Calculated properties

- fcc nickel, interstitial carbon (C_i), most stable configuration on the diffusion path: PBEsol local moment on the solute 0.0 μB, change in the total moment from the defect -3.1 μB
- face-centered cubic cobalt, substitutional beryllium (BeCo): PBEsol local moment on the solute -0.1 μB, change in the total moment from the defect -2.4 μB